formula  space group  theory  volume [Å^3/atom]
Sc₂Ti₂O₇  C2/m, No. 12  r2SCAN  13.1